{"compound": "rhombohedral SnCaSr3O6", "space_group": "No. 167", "method": "r²SCAN", "net magnetic moment [μB per atom]": 0.0}
{"compound": "MgAl2Te4", "space_group": "R-3m", "method": "rev-vdW-DF2", "formation energy [eV per atom]": -0.5}
{"compound": "BaZnOS", "space_group": "Cmcm", "method": "r²SCAN", "binding energy of a hydrogen-like donor [meV]": 41.20, "orbital radius of a hydrogen-like donor [Å]": 11.5, "static permittivity that screens a point charge": 15.1}
{"compound": "reidite (ZrSiO4)", "space_group": "No. 88", "observed": "ZrSiO4 (phase not stated): formation enthalpy -2034.7 kJ/mol (298 K)", "method": "r²SCAN", "formation energy [eV per atom]": -3.4}